Simulation summary

optB88-vdW//rev-vdW-DF2 predicts that Mo((CH3)3CN)2(NH3) adsorbed on Mo/N-terminated β-Mo2N(001) (remark: the same calculation in rev-vdW-DF2 missed its lab check; the program warned about an electronic state) has a formation energy (against Mo(s), CH4(g), NH3(g) and H2(g)) of 2.35 eV. transition-state theory on optB88-vdW//r2SCAN+rVV10 predicts that (1-ethyl-1,4-cyclohexadiene)(ethylbenzene)ruthenium adsorbed on a full inhibitor layer of acetic acid (bound by AcOH + OH* → C2H3O2* + H2O; 3.4 per nm²) on OH-terminated amorphous SiO$_2$ (4.1 OH nm⁻²) (lateral cell area: 1.45 nm²) (remark: not checked against measurements; one patch of a glass that a learned potential made; the slab has a lower form; with estimated vibrations) has a Arrhenius activation energy of molecular desorption (250 °C) of 0.96 eV, a log10 of the rate constant of molecular desorption in s⁻¹ (150 °C) of 7.6, a log10 of the rate constant of molecular desorption in s⁻¹ (250 °C) of 9.8 and a log10 of the rate constant of molecular desorption in s⁻¹ (350 °C) of 11.3. transition-state theory on rev-vdW-DF2//r2SCAN+rVV10 gives the reaction [C5H7O2]* + HfCp2Cl2 → Cl* + [C5H7O2]Hf(C5H5)2Cl* (HfCp2Cl2 = dichlorobis(cyclopentadienyl)hafnium) at a full inhibitor layer of acetylacetone (enol) (bound by Hacac + OH* → C5H7O2* + H2O; 3.3 per nm²) on OH-terminated amorphous HfO$_2$ (6.7 OH nm⁻²) (at a gas pressure of 10 Pa, in a 1.19 nm² simulation cell) (remark: not checked against measurements; from a constrained structure, not a true saddle; one patch of a glass that a learned potential made; with estimated vibrations) a Arrhenius activation energy of the reaction from the adsorbed state (250 °C) of 2.20 eV, a log10 of the rate constant of the reaction from the adsorbed state in s⁻¹ (250 °C) of -7.7, a log10 of the reverse rate constant in s⁻¹ (250 °C) of -1.6 and a log10 of the forward rate per site in s⁻¹, ignoring the reverse reaction (250 °C) of -16.4. hybrid DFT (HSE06) gives a Si dangling bond (backed by three Si, a centre of the Pb family) near the interface of Si2N2O on Si(001) (0.8 Å into the Si from interface 1, total charge 0, reaction: Si-H → H in one of that atom's back bonds) (remark: one path at one site in one model; this method missed its lab check) a forward barrier of 1.75 eV. r2SCAN+rVV10 on rescaled rev-vdW-DF2 geometries predicts that As_Mo defect 1.2 Å beneath the Si-terminated hexagonal MoSi$_2$(10$\bar{1}$1) surface (optimized geometry has As off its nominal site) (remark: the same calculation in rev-vdW-DF2 missed its lab check on pure metals; a host atom moved far off its site; metastable, as the impurity lies lower away from the site) has a substitution energy (As taken from gaseous AsH3 minus 3/2 H2, Mo returned to solid Mo) of 1.09 eV and a segregation energy (from the like site 4.6 Å deep, negative if this site is favored) of -3.51 eV. CCSD(T)//ωB97X-D3(BJ) predicts that the gas-phase DI process InH$_3$(C$_2$H$_4$) + e⁻ → C$_2$H$_4$ + [InH$_3$]⁺ (loosely bound adduct of its fragments) + 2 e⁻ (remark: not checked against measurements) has a thermochemical threshold energy at 0 K of 9.94 eV. RPBE predicts that interstitial sulfur impurity in an asymmetric Σ75 coincidence boundary of fcc copper, (3 $\bar{4}$ 0)/(2 $\bar{1}$1 10), 52.2° (position 45 in the MLIP stability order of 62 sites (most stable = 1), coverage of 1.04 solute atoms per nm²) (remark: not checked against measurements; the solute changed the boundary's structure) has a segregation energy from its most stable site in bulk Cu (negative if bound) of -0.21 eV. DFT (r2SCAN) predicts that Zr_Si-V_Si pair in orthorhombic zirconium monosilicide (Cmcm, no. 63) (remark: not checked against measurements) has a binding energy (positive if they attract) (Si vacancy and Zr on Si's site) of 1.71 eV. harmonic transition-state theory on r2SCAN+rVV10//rev-vdW-DF2 gives Co(CO)$_4$* dissociation into Co(CO)$_3$* and CO* on Co(0001) (remark: the same calculation in rev-vdW-DF2 missed its lab check on barriers; a ligand is bound by another atom than usual; its magnetic state may differ from rev-vdW-DF2's; it probably has a faster way to split; further bonds break past the saddle) a log10 of the forward rate constant in s⁻¹ (200 °C) of 11.9, a log10 of the forward rate constant in s⁻¹ (300 °C) of 12.2 and a log10 of the forward rate constant in s⁻¹ (400 °C) of 12.3. RPBE//rev-vdW-DF2 predicts that TiCl2 adsorbed on Si/Ti-terminated Ti5Si3(0001) (remark: the same calculation in rev-vdW-DF2 missed its lab check; its magnetic state may differ from rev-vdW-DF2's; the program warned about an electronic state; some starts fell apart, so it may be short-lived) has a formation energy (against Ti(s), HCl(g) and H2(g)) of -3.96 eV. r2SCAN-D4//ωB97X-D3(BJ) predicts that the gas-phase dissociative ionization e⁻ + RhCp(CO)(NCMe) → RhCp(CO) + MeCN⁺ + 2 e⁻ (NCMe: acetonitrile) (remark: not checked against measurements; a ground state's spin is unsure) has a thermochemical threshold energy at 0 K of 13.19 eV. PBEsol + defect scattering theory predicts that Ge on Al's site in RuAl (Pm-3m) (remark: not checked against measurements) has a residual resistivity in the dilute limit of 0.363 μΩ cm per at.%. one-shot HSE06 on r2SCAN+rVV10 orbitals and geometries gives a free-standing Hf$_{0.5}$Zr$_{0.5}$O$_2$ slab (parent phase: polar orthorhombic Pca21, orientation: (011), cation layers: 8) (polarization along c, alternating Hf and Zr planes, 1×2 supercell, 1 O²⁻ moved from the negative to the positive surface per 75 Å² cell) (remark: this method missed its lab check; the k-mesh can miss a band edge) an ionisation energy (from the bulk band edge, polarization's positive face) of 7.12 eV and an ionisation energy (from the bulk band edge, polarization's negative face) of 7.29 eV. PBE0-D3(BJ)//ωB97X-D3(BJ) predicts that the gas-phase dissociation Si(NMe2)(OMe)2 → Si(OMe)2 + NMe2 (remark: not checked against measurements) has a bond dissociation energy at 0 K of 1.97 eV. hybrid DFT (HSE06) predicts that oxygen vacancy (V_O) in amorphous indium gallium zinc oxide with In:Ga:Zn = 3:2:1 (mean over 3 sites with 4 In around the O site, Fermi level at the conduction band minimum, against ½O2) (remark: a learned potential made the glass; not checked against measurements) has a formation energy (charge +2) of 2.92 eV. r2SCAN+rVV10 predicts that a neutral In atom on Ga's site in adsorbate-free GaN(10$\bar{1}$0) at an in-plane lattice strain of +3.0% (1.40 nm² slab cell) has a mean length of the In atom's bonds to the host (in the top atomic layer) of 2.09 Å, a mean length of the In atom's bonds to the host (in the second atomic layer) of 2.14 Å, a mean length of the In atom's bonds to the host (in the third atomic layer) of 2.15 Å, a mean length of the In atom's bonds to the host (in the fourth atomic layer) of 2.13 Å and a mean length of the In atom's bonds to the host (in the sixth atomic layer) of 2.13 Å. ωB97M(2)//PBE0-D3(BJ) predicts that the gas-phase reaction SiI3OH → SiI2O + HI (remark: the same calculation in ωB97M-V missed its lab check on main-group barriers; the saddle lies below the separated products) has an activation enthalpy at 298 K (one step) of 225.6 kJ/mol. harmonic transition-state theory on r2SCAN+rVV10//rev-vdW-DF2 gives the reaction HCOOH* → HCOO* + H* on Mo(110) precovered with 1.7 PhEt per nm² (1.75 nm² cell, PhEt: ethylbenzene) (remark: the same calculation in rev-vdW-DF2 missed its lab check on clean surfaces' barriers; the search may have missed a lower arrangement of the layer; any barrier to entering the layer is left out) a log10 of the reaction probability per collision from the gas (300 °C, if the layer doesn't block it) of 0.0. ωB97M-V/SMD//B3LYP-D4 gives the wet-etch step in which aqueous OH⁻ breaks the Si-Ge bond of the SiGe cluster model SiH(SiH$_3$)$_2$-GeH$_3$ (extra explicit waters: 3, etchant: 1 M, mechanism: associative) (remark: this method missed its lab check; ωB97M-V's barriers for Ge and SiGe are far above those from measured etch rates) a gas-phase electronic part of the Gibbs energy barrier at 25 °C of -99.0 kJ/mol, a continuum solvation part of the Gibbs energy barrier at 25 °C of 88.6 kJ/mol, a zero-point part of the Gibbs energy barrier at 25 °C of 10.5 kJ/mol, a thermal enthalpy part of the Gibbs energy barrier at 25 °C of -1.4 kJ/mol and an entropic (-TΔS) part of the Gibbs energy barrier at 25 °C of 58.1 kJ/mol. HISS predicts that a ruthenium-for-aluminum substitution ($\mathrm{Ru_{Al}}$) in α-alumina (μ$_{tot}$(q = -4) = 1 μB, μ$_{tot}$(q = -5) = 0 μB) (remark: one charge is never the lowest (negative U); an unsure charge correction; such barriers missed their lab check, and real ones can be far lower) has a classical capture barrier from the configuration-coordinate curves (electron capture at charge -4) of 0.02 eV and a Marcus capture barrier (electron capture at charge -4) of 0.01 eV. HSE06 on r2SCAN geometries predicts that an H atom (neighbours In at 1.94 Å (which has 5 O), In at 2.23 Å (5 O); nearest O at 2.65 and 2.76 Å) at an O vacancy holding two H (charge +2; as one H on metal and a hydroxyl; the missing O was bonded to 3 In and 1 Ga; nearest metals In at 2.1 Å, In at 2.2 Å, Ga at 2.3 Å, In at 2.4 Å and Ga at 3.4 Å) in am-InGaZnO$_4$ (remark: such values missed their lab check, which had only other elements; a learned potential made the glass) has a quadrupole coupling C_Q of ²H of 0.026 MHz and a field-gradient asymmetry η of 0.51. r2SCAN+rVV10 predicts that a C atom (in C8H24N4Ta; bonded to 3 H and N; one of 8 alike) of reacted Ta(NMe2)5 (split into C6H18N3Ta (on Si) and 2 × C2H6N (on Si)) on bare Si(100), with buckled dimers (p(2×2)) (coverage 0.85 per nm²) (remark: other products may be lower) has a shortest bond length C-H of 1.09 Å, a longest bond length C-H of 1.10 Å, a bond length C-N of 1.45 Å and a height above the adsorbate-free surface's top heavy atom of 3.4 Å. r2SCAN+rVV10 predicts that Mo adatom on a free-standing 1H-WSe$_2$ monolayer containing a single top-layer Se vacancy (transition-state structure for through-plane migration across the sheet) (remark: the top is a crossing of two electronic states) has a deformation energy of the sheet of 3.75 eV. HSE06 on r2SCAN geometries predicts that an O atom (bonded to 2 In and 2 Zn; 3.92 Å from the defect) at interstitial H (charge +1; as a hydroxyl; nearest metals Ga at 2.4 Å, In at 2.4 Å, In at 2.7 Å, Zn at 2.8 Å and Zn at 3.0 Å) in amorphous InGaZnO_x (In/Ga/Zn molar ratio 2/1/2) (remark: such values missed their lab check; a learned potential made the glass) has a quadrupole coupling C_Q of ¹⁷O of -3.90 MHz. PW6B95-D3(BJ)//ωB97X-D3(BJ) predicts that the reactant complex of the gas-phase reaction Ru(cyclo[CHCHCHCHN])(EtCp) + Si(OH)(NH2)3 → Ru(OSi(NH2)3)(EtCp) + cyclo[CHCHCHCHNH] (singlet; second reactant: a molecular model of a silanol on nitride; surface modeled: silicon nitride) (remark: not checked against measurements) has an enthalpy at 298 K relative to the separated reactants of -42.0 kJ/mol. ωB97M-V//ωB97X-D3(BJ) predicts that the pre-reactive complex for gas-phase ligand exchange between ZrCl$_4$ and Al(CH$_3$)$_3$ to form Zr(CH$_3$)Cl$_3$ and Al(CH$_3$)$_2$Cl (multiplicity: singlet) (remark: not checked against measurements) has an enthalpy at 298 K relative to the separated reactants of -71.4 kJ/mol. DFT (r2SCAN) predicts that a potassium-for-tin substitution ($\mathrm{K_{Sn}}$) in rutile tin dioxide (P4$_2$/mnm, no. 136) has a unpaired electrons (charge -2) of 1 and a unpaired electrons (charge -3) of 0.0. transition-state theory on ωB97M-V//r2SCAN+rVV10 gives bis(ethylcyclopentadienyl)ruthenium adsorbed on a full inhibitor layer of dichlorodimethylsilane (bound by SiMe2Cl2 + H* → SiC2H6Cl* + HCl; 2.6 per nm²) on amorphous Si$_3$N$_4$ with 4.3×10¹⁴ cm⁻² NH$_2$ and 4.3×10¹⁴ cm⁻² NH (at a gas pressure of 10 Pa, in a 1.16 nm² simulation cell) (remark: not checked against measurements; one patch of a glass that a learned potential made; the slab has a lower form; with estimated vibrations) a log10 of the equilibrium fractional coverage by the intact molecule, ignoring reactions (250 °C) of -6.0. transition-state theory on rev-vdW-DF2//r2SCAN+rVV10 gives HfCl4 adsorbed on a full inhibitor layer of C6H6 (bound by C6H6 → C6H5* + ½ H2; 2.7 per nm²) on W(110) (clean surface) (lateral cell area: 1.48 nm²) (remark: not checked against measurements; with estimated vibrations) a log10 of the rate constant of molecular desorption in s⁻¹ (150 °C) of 12.8. hybrid DFT (HSE06) predicts that a tungsten-for-zirconium substitution ($\mathrm{W_{Zr}}$) in monoclinic zirconia (P2$_1$/c, no. 14) (μ$_{tot}$(q = +2) = 0 μB, μ$_{tot}$(q = +1) = 1 μB) (remark: the host also self-traps holes; such energies were too low in their lab check) has a vertical emission energy if radiative (hole capture at charge +1) of 2.06 eV and a vertical photoionization energy (hole release from charge +2) of 3.88 eV. rev-vdW-DF2//r2SCAN+rVV10 gives the etch step *RuF + *F → RuF2(g) (the Ru is an adatom, and takes F from the terrace) on Ru(0001) with a terrace F coverage of 4.0 nm⁻² (lateral cell area of 1.01 nm²) (remark: not checked against measurements) an activation barrier of 0.52 eV and a reverse barrier (from the adsorbed products) of 0.18 eV. LAK gives hexagonal PtBa (P6$_3$/mmc, no. 194) (DFT-r2SCAN optimised crystal structure) a ballistic conductance per area (across the (0001) plane) of 0.155 ×10¹⁵ S/m², a ballistic conductance per area (across the (10-10) plane) of 0.149 ×10¹⁵ S/m², a ballistic conductance per area (across the (11-20) plane) of 0.149 ×10¹⁵ S/m² and a ballistic conductance per area (across the (10-11) plane) of 0.165 ×10¹⁵ S/m².